Simulation summary

wurtsalt ZrZnN2 by QSGW → QSGW direct band gap 4.41 eV
cubic K2CsAs [No. 225] by QSGW → QSGW direct band gap 2.37 eV